Benchmark for Th2Ge (I4/mcm)

Lattice constant c. Calculations give 6.084 Å with r2SCAN. In the lab it is 6.08 Å (x-ray diffraction).

Lattice constant a. Calculations give 7.429 Å with r2SCAN. Experiment gives 7.412 Å (x-ray diffraction).